First-principles data

We ran DFT (r2SCAN) on GeBiSbSe₄ (No. 6) (Pm chemical order, 56% hetero-pairs) (remark: doubtful: it includes the strain energy of another functional's geometry) and found that its energy relative to the Pm order with 67% unlike pairs is -2.915 meV/atom.